Computed values

crystal	symmetry	theory	result
Cs2MnCl6	Fm-3m	r²SCAN+rVV10	net moment 0.00 μB per atom
HfGaSi	Cmcm, orthorhombic	r2SCAN meta-GGA	shear modulus 85.6 GPa; Young's modulus 210 GPa
PaHO2	P6_3/mmc, hexagonal	r2SCAN meta-GGA	energy of formation -2.65 eV per atom
BeCoSiO4	I2_12_12_1, orthorhombic	r2SCAN meta-GGA	calculated band gap 2.12 eV
Ag2Au4S3	Pnn2	r²SCAN+rVV10	energy of formation -0.08 eV per atom
Na3ScO2(N3)2	R-3m, rhombohedral	r²SCANh	energy of formation -1.07 eV per atom
ZnAl2Te4	I-4	r²SCAN+rVV10	net moment 0.00 μB per atom
La3AgSnS7	P6_3, hexagonal	r²SCANh	calculated band gap 3.01 eV